(011)-oriented TiSbTe surface [Immm, no. 71], slab: large by DFT-r2SCAN -> F adsorption energy (r2SCAN) -0.83 eV
(001)-oriented Pt2NiMo3 surface [P21/m, no. 11] by DFT-r2SCAN -> F adsorption energy (r2SCAN) -0.96 eV
(100)-oriented Pt3Ru3Ni surface [Pnma, no. 62] by DFT-r2SCAN -> F adsorption energy (r2SCAN) 1.12 eV
(001)-oriented BiAlPd2 surface [P4/nmm, no. 129] by DFT-r2SCAN -> F adsorption energy (r2SCAN) 0.14 eV
Ti4Ge4BiSb3 [P4/nmm], (001) surface, slab: large by DFT-r2SCAN -> F adsorption energy (r2SCAN) -0.62 eV
NaCu2O4 [P2/c], (10-1) surface, slab: large by DFT-r2SCAN -> F adsorption energy (r2SCAN) 1.86 eV
(0001)-oriented Ru3Ni surface [P63/mmc, no. 194], slab: large by DFT-r2SCAN -> F adsorption energy (r2SCAN) -0.51 eV
TiHg [P4/nmm], (001) surface, slab: large by DFT-r2SCAN -> F adsorption energy (r2SCAN) -0.06 eV
(110)-oriented NbTiN2 surface [P4/mmm, no. 123] by DFT-r2SCAN -> F adsorption energy (r2SCAN) -1.99 eV
(001)-oriented In3Ti9O2 surface [C2/m, no. 12] by DFT-r2SCAN -> F adsorption energy (r2SCAN) -2.93 eV
ZrSiS (zirconium silicon sulfide) [P4/nmm, no. 129], (001) facet, slab: large by DFT-r2SCAN -> F adsorption energy (r2SCAN) -0.53 eV
(100)-oriented Ti4CN3 surface [Pm-3m, no. 221] by DFT-r2SCAN -> F adsorption energy (r2SCAN) -1.74 eV
rutile NbO2 [P42/mnm], (100) surface by DFT-r2SCAN -> F adsorption energy (r2SCAN) -1.98 eV
Zr6C5O [C2/m, no. 12] by DFT-r2SCAN -> F adsorption energy (r2SCAN) -1.76 eV
Ti9Pt2C8 [I4/mmm], (110) surface by DFT-r2SCAN -> F adsorption energy (r2SCAN) -1.97 eV
(0001)-oriented Hf8Pt2N7 surface [R-3m, no. 166], slab: large by DFT-r2SCAN -> F adsorption energy (r2SCAN) 0.26 eV
(010)-oriented HfSb surface [Cmcm, no. 63], slab: large by DFT-r2SCAN -> F adsorption energy (r2SCAN) -1.81 eV
Au2Hf3Zr4N6 [R-3m], (0001) surface, slab: large by DFT-r2SCAN -> F adsorption energy (r2SCAN) -0.02 eV
(0001)-oriented Pt2IrNi2 surface [P63/mmc, no. 194] by DFT-r2SCAN -> F adsorption energy (r2SCAN) 0.87 eV
(001)-oriented TaSiAs surface [P4/nmm, no. 129], slab: large by DFT-r2SCAN -> F adsorption energy (r2SCAN) -0.08 eV
(0001)-oriented Zr12Au4C9Bi6 surface [P31m, no. 157] by DFT-r2SCAN -> F adsorption energy (r2SCAN) 0.10 eV
(0001)-oriented Pd2Ta2C surface [P-3m1, no. 164], slab: large by DFT-r2SCAN -> F adsorption energy (r2SCAN) -0.17 eV
Ca2Pd5Cu5 [Pmmm], (001) surface by DFT-r2SCAN -> F adsorption energy (r2SCAN) -2.09 eV
(130)-oriented AlTa3C surface [Cmcm, no. 63] by DFT-r2SCAN -> F adsorption energy (r2SCAN) -1.95 eV